First-principles data

We ran r²SCAN on the (121) surface of Lu4MgGe4 (Pnma) (remark: perhaps lowered by a distortion) and found that its surface energy σ is 1.28 J/m^2.
We ran r2SCAN+rVV10 on the (131) K<sub>2</sub>In<sub>2</sub>Te<sub>3</sub> surface (C2/m, No. 12) and found that its surface energy σ is 0.33 J/m^2.
We ran r²SCAN on the (302) ZrMnFe surface (Amm2, No. 38) and found that its surface energy σ is 2.17 J/m^2.
When the (001) Nd<sub>2</sub>Co<sub>3</sub>Al<sub>9</sub> surface (Cmcm, No. 63) (without spin polarization) is calculated with r²SCAN, the surface energy σ is 1.56 J/m^2.
When CdIn<sub>7</sub> (Fm-3m, No. 225) is calculated with phonons alone in r2SCAN, at 300 K, the r2SCAN electron mean free path at room temperature, including any spin-orbit correction is 7.0 nm and the resistivity due to phonon scattering at room temperature, calculated with the r2SCAN functional and any correction for spin-orbit interaction is 12.91 micro-ohm cm.
When the (001) Bi<sub>5</sub>O<sub>2</sub>S<sub>5</sub> surface (C2/m, No. 12) is calculated with r²SCAN, the surface energy σ is 0.19 J/m^2.
We ran r²SCAN on the (311) Mg<sub>2</sub>PdIn surface (F-43m, No. 216) (remark: perhaps lowered by a distortion) and found that its surface energy σ is 0.75 J/m^2.
When As<sub>2</sub>TeS<sub>2</sub> (C2/m, No. 12) is calculated with r2SCAN+rVV10, the ΔH<sub>f</sub> is -0.09 eV/atom.
We ran Boltzmann equation in the hybrid HSE06 on GaAl<sub>4</sub>Sb<sub>5</sub> (Imm2, No. 44) (temperature: 300) and found that its orientationally averaged κ<sub>ph</sub> at room temperature from the BTE with HSE06 force constants is 38.72 W/m-K, its LTC in the most thermally resistive direction at room temperature from the phonon Boltzmann equation at the HSE06 level is 33.51 W/m-K, its lattice thermal conductivity anisotropy ratio κ<sub>max</sub>/κ<sub>min</sub> at room temperature (BTE, HSE06) is 1.32, its phonon ⟨Γ/ω⟩ at room temperature (HSE06, BTE) is 0.29 % and its coherence fraction κ<sub>C</sub>/κ<sub>L</sub> at room temperature (HSE06, BTE) is 0.45 %.
We ran r2SCAN+U on VSiO<sub>3</sub> (C2/c, No. 15) and found that its ΔH<sub>f</sub> is -2.74 eV/atom.
We ran linear response in r2SCAN on Nd2Pt3Sn5 (Cmc21) and found that its dimensionless e-ph coupling constant is 0.40.
When YAgSn (P6<sub>3</sub>mc, No. 186) is calculated with phonons alone in r2SCAN, at 300 K, the 300 K mean free path of conduction electrons is 29.8 nm.
We ran AMSET without the carriers' screening of phonons (r2SCAN's bands fitted to HSE06's, with spin-orbit coupling) on KSnSb (P6<sub>3</sub>mc, No. 186) and found that its fraction of hole scattering due to polar phonons in the pure crystal at 600 K is 93 %, its thermoelectric power factor (PF) anisotropy ratio, best/worst axis, with hole doping optimized for the best axis (AMSET, T = 600 K) is 5.4, its doping-optimised p-type AMSET power factor along the most favourable axis at 600 K is 26.0 μW/(cm K²), its AMSET electrical conductivity at 600 K for a hole concentration of 10¹⁹ cm⁻³ is 89 S/cm and its AMSET carrier mobility at a p-type doping level of 10¹⁹ cm⁻³ and T = 600 K is 56 cm² V⁻¹ s⁻¹.
When CuZn<sub>2</sub>AlTe<sub>4</sub> (I-42m, No. 121) is calculated with AMSET without the carriers' screening of phonons (r2SCAN's bands fitted to HSE06's, with spin-orbit coupling), the μ<sub>h</sub> (AMSET, 900 K) is 26 cm² V⁻¹ s⁻¹, the maximum p-type power factor at 900 K from AMSET is 21.5 μW/(cm K²), the S (AMSET, p = 10¹⁹ cm⁻³, T = 900 K) is 432 μV K⁻¹, the peak p-type ZT at 900 K with an assumed lattice thermal conductivity is 1.07, the hole mobility μ<sub>h</sub> at 900 K along the second-highest-mobility axis (AMSET) is 25 cm² V⁻¹ s⁻¹ and the 1/τ<sub>POP</sub> (holes, pure crystal, 900 K) is 106.5 per ps.
When antiperovskite Sc<sub>3</sub>InN (Pm-3m, No. 221) is calculated with phonons alone in r2SCAN, at 300 K, the r2SCAN electron mean free path at room temperature, including any spin-orbit correction is 9.8 nm and the electron-phonon resistivity ρ<sub>e</sub>-ph at room temperature is 21.46 micro-ohm cm.
When TiPtZn<sub>2</sub> (Fm-3m, No. 225) is calculated with r²SCAN, the theoretical density is 10.81 g/cc, the formation energy with respect to competing phases is 85 meV atom⁻¹, the cohesive energy (E<sub>coh</sub>) is 3.85 eV/atom and the DOS at E<sub>F</sub> is 0.56 per eV per atom.
We ran r²SCAN on the (10-14) Sr<sub>2</sub>F<sub>5</sub> surface (R3m, No. 160) (remark: may be polar) and found that its surface energy σ is 0.50 J/m^2.
When chalcopyrite AgAlS<sub>2</sub> is calculated with PBEsol, with the gap widened to HSE06's, the electronic dielectric constant with a scissor shift to the HSE06 band gap is 5.1 and the total (electronic + ionic) dielectric constant with the gap shifted to that of HSE06 is 7.6.
We ran r2SCAN+rVV10 on Lu<sub>2</sub>NiSn<sub>2</sub> (C2/m, No. 12) and found that its average volume per atom is 21.6 Å³/atom.
We ran r²SCAN on Ti<sub>3</sub>WMo<sub>2</sub>B<sub>4</sub> (Amm2, No. 38) and found that its theoretical density is 8.27 g/cc, its formation energy with respect to competing phases is 37 meV atom⁻¹, its cohesive energy (E<sub>coh</sub>) is 6.48 eV/atom and its DOS at E<sub>F</sub> is 0.34 per eV per atom.
We ran HSE06, of the electrons alone, at long wavelengths on Li2BaGeS4 (I-42m) and found that its double refraction is 0.010 and its refractive index (RI) is 2.092.
When Sn<sub>3</sub>GeO<sub>8</sub> (Immm, No. 71) is calculated with r2SCAN, Reuss's bound at 300 K, the r2SCAN-calculated K<sub>Reuss</sub> at room temperature is 200.1 GPa.
When IrGe (Pnma) (element: Ge) is calculated with PBEsol, harmonic, the lowest non-acoustic phonon frequency at Γ using the PBEsol functional (negative values denote imaginary modes) is 69 cm⁻¹, the highest Γ-point phonon frequency without LO-TO splitting (PBEsol) is 261 cm⁻¹, the lowest cell-doubling zone-boundary phonon frequency from PBEsol (imaginary frequencies given as negative) is 23 cm⁻¹, the PBEsol frequency of the most unstable phonon mode (negative, or 0 if no mode is unstable) is 0 cm⁻¹, the highest phonon frequency calculated with PBEsol is 261 cm⁻¹ and the centroid of the PBEsol phonon density of states is 157 cm⁻¹.
When copper tetraborate (Cmcm) is calculated with r2SCAN+U, quasi-harmonic to first order, the r2SCAN+U mean linear CTE at room temperature is 4.5 10⁻⁶/K, the average linear CTE (300–1000 K, r2SCAN+U) is 6.8 10⁻⁶/K, the average Grüneisen parameter at room temperature (r2SCAN+U) is 1.03, the αK_T at room temperature from r²SCAN+U is 2.83 MPa/K, the coefficient of linear thermal expansion (CLTE) in the a direction at room temperature calculated with r²SCAN+U is 3.8 10⁻⁶/K and the b-axis thermal expansion coefficient at room temperature (r2SCAN+U) is 6.5 10⁻⁶/K.